Computed values

## Al3O4F (Cc), at a temperature of 600 K
r2SCAN results
lattice contribution to the thermal conductivity parallel to a: 5.6 W/(m K)
lattice thermal conductivity along [010]: 6.5 W/(m K)
lattice thermal conductivity κl in the c direction: 6.7 W/(m K)